When SnNi₂LuLa (Cmmm, no. 65) is calculated with HSE06 hybrid DFT (remark: doubtful: it includes the strain energy of another functional's geometry), the mixing enthalpy with respect to P4/mbm La₂Ni₂Sn and P4/mbm Lu₂Ni₂Sn is 28.62 meV/atom.